Calculated properties

formula & space group & case & theory & remark & result \\
\hline
lithium hydroxide & P4/nmm & atomically thin sheet, N = 3 layers & DFT (PBE) & doubtful & calculated band gap 4.48 eV \\
ordered GaP0.25As0.25Sb0.5 & Cm & - & HSE06@PBE & - & calculated band gap 0.90 eV \\
MnTe2 & - & (001) film, about 8 Å thick, with Sn for the outermost Mn & DFT (PBE) & - & work function Φ 4.94 eV \\
S & P3121 & Sb substituting for S, 1 in 27 & DFT (PBE) & - & total magnetic moment per cell 1 μB; maximum spin magnetic moment on a single atom 0.310 μB \\
antifluorite Li2S & Fm-3m & (110) surface, 4.0 Å film & HSE06 hybrid DFT & - & ionization potential (IP) 5.95 eV \\
bismuth oxysulfide (101) & I4/mmm & 7.3 Å thick layer & DFT (PBEsol) & - & average nearest-neighbour interatomic distance 2.294 angstrom; z_max − z_min of the slab's atomic positions 5.748 angstrom; separation of the closest pair of atoms 2.158 angstrom \\
LiO2Sb & P4mm & - & rVV10 & - & effective mass of electrons 0.84 mₑ \\
Na2Li2TeSe & R3m & (11-20) surface, 9.4 Å film & DFT (PBEsol) & - & ionization potential (IP) 4.47 eV \\
SnGe6C & P3m1 & - & GFN1-xTB (tight binding) & - & mean density of states in a window of roughly ±0.4 eV centred on EF 0.148 states/eV per atom \\
CN2Nb2W & P3m1 & S at the N position (S_N) (next to 6 Nb), substituted fraction x = 1/8 & r2SCAN meta-GGA & - & mean density of states in a window of roughly ±0.4 eV centred on EF 0.121 states/eV per atom \\
AsBaFZn & P4/nmm & Te at the As position (Te_As), with 12.5% tellurium & DFT (PBEsol) & - & calculated HOMO-LUMO gap 0.000 eV \\
NbSnTe4 & P2/m & Bi substituting for Sn, 1 in 4 & DFT-LDA & - & mean density of states in a window of roughly ±0.4 eV centred on EF 0.513 states/eV per atom \\
AsBaCeNaO6 & F-43m & neutral antisite Ce on the Ba sublattice (Ce_Ba), supercell size: 40 atoms & DFT (PBEsol) & - & avg. 1NN radial relaxation around the defect (+ outward, − inward) -0.113 angstrom; maximum atomic displacement in the host lattice 0.438 angstrom \\
ordered Mg0.5Zn0.5O (11-20) & R3m & 8.1 Å thick layer & r²SCAN+rVV10 & - & E_surf 1.49 J/m^2 \\
AlBSb2 & P3m1 & Sn substituting for Sb (next to 1 Al and 3 B), 1 in 18 & DFT (PBE) & - & mean density of states in a window of roughly ±0.4 eV centred on EF 0.103 states/eV per atom \\
RuNiAgAl2 & I4mm & Cd substituting for Ag, 1 in 5 & DFT (PBEsol) & - & substitution energy -0.02 eV \\